Calculated properties

[r²SCAN+rVV10 on rescaled r²SCAN geometries] molybdenum mononitride (space group Pnma, No. 62), O trapped at a vacancy of N, O coordinated by 6 Mo and 3 N (remark: not checked against measurements; the lowest interstitial has a host atom off its site, which may take a high barrier to reach; in the undisturbed crystal it would dissolve less, bind to vacancies much more strongly and perhaps move faster): binding energy of interstitial oxygen to the vacancy excluding ZPE (positive for attraction) = 4.54 eV, trapping energy of interstitial oxygen at the vacancy (positive if trapping is favourable, including r2SCAN zero-point energy) = 4.54 eV